Computed values

[PBEsol] otherwise H-covered Si(001)-2×1, band of the antisymmetric Si-H stretch of SiH3 bonded to Ge (2 modes per cell) at the reacting site after the step Si2H6(g) → SiH3* + SiH3* (at neighbouring atoms of two dimers in one row (bare Si and bare Ge)), 2.4 nm² cell (remark: not checked against measurements; the product may have lower forms): per-cell infrared absorption intensity for light polarized normal to the surface = 5.5 km/mol
[rev-vdW-DF2] α-cristobalite SiO2(101) with 4.9 single silanols per nm², band of the scissor of CH2 bonded to two C (mixed with the antisymmetric deformation of CH3 bonded to C; one mode per cell) at the reacting site after the step O-H* + Si(nPr)Cl3 → O-Si(nPr)Cl2* + HCl, 1.6 nm² cell (remark: not checked against measurements; the product may have lower forms): per-cell infrared absorption intensity for light polarized normal to the surface = 0.0 km/mol